Crystal; Symmetry; Theory; Hole effective mass along the b axis [m_0]; mh at 2° to the (100) plane normal [m_0]; Hole effective mass at 2 degrees from the crystallographic c direction [m_0]
BaTeSe3; P21/m, No. 11; r2SCAN+rVV10; 0.32; 0.82; 7.1